We ran DFT (PBEsol) on Ag2MnSi (Fm-3m) (remark: without LO-TO splitting) and found that its ω_max(Γ) is 188 1/cm.